HSE gives FeZnO<sub>2</sub> (Pmmm, no. 47) a largest local magnetic moment (spin contribution) of 3.553 μ_B.